Simulation summary

Ag2MgSiO4 (space group I-4)
functional: HSE06
onset of the high-absorption region (α ≥ 10/μm): 5.467 eV
reflectance R at λ = 589 nm: 8.842 %
index of refraction n for 589 nm light: 1.846
extinction coefficient k at 589 nm: 0.000
index of refraction n for 193 nm light: 2.102
extinction coefficient k at 193 nm: 0.402